PET-OMAD-S (machine-learned potential) predicts that Al3P2As (space group P3m1, no. 156) has an elastic constant C44 of 34.99 GPa, a Poisson's ratio (Hill average) of 0.280, a Vickers hardness (empirical estimate) of 6.054 GPa, a longitudinal speed of sound in a polycrystal of 6.803 km/s, a transverse speed of sound in a polycrystal of 3.759 km/s and an elastic Debye temperature of 450.2 K.
SCAN+rVV10 predicts that Na2AsF5 (space group I4mm, no. 107) has a formation energy of -2.56 eV/atom.
PET-OMat-S (machine-learned potential) gives In2Ga2SbAs3 (space group P3m1, no. 156) (remark: without LO-TO splitting) a highest zone-center phonon frequency of 238 cm-1.
OFR2 predicts that CuAgBi2O4 (space group C2/m, no. 12) has a calculated band gap of 0.88 eV.
SCAN gives D022 TaAl3 (-1% (001) biaxial strain) a density of states within about 0.2 eV of the Fermi level of 0.152 states/eV per atom, a mean Fermi velocity of 3.507 10⁵ m/s, an energy relative to the unstrained cell of 3.341 meV/atom and a mean in-plane stress, positive in tension of -3.570 GPa.
PBEsol predicts that LaCuSeTe (space group R-3m, no. 166) has a formation energy of -1.08 eV/atom.
LDA gives PNSe (space group P32) (remark: without LO-TO splitting) a highest zone-center phonon frequency of 1169 cm-1.
OFR2 predicts that CdAg2TiS4 (space group I-4, no. 82) has a mean electron effective mass of 0.79 m_e.
r2SCAN gives Ge3S2Se (space group C2/c, no. 15) a density of 4.818 g/cm³, a mean distance to the nearest neighbour of 2.620 Å, a lattice constant a of 6.674 Å, a lattice constant b of 11.76 Å, a lattice constant c of 6.732 Å and a β of the conventional cell of 109.6 °.
HSE06 gives VTiSiC3 (space group P3m1, no. 156) a formation energy of -0.09 eV/atom.
r2SCAN+SOC predicts that RbCdTlCl6 (space group P312, no. 149) has a formation energy of -1.37 eV/atom.
HSE06 predicts that CdSnAsSb (space group I212121) has a formation energy of -0.13 eV/atom.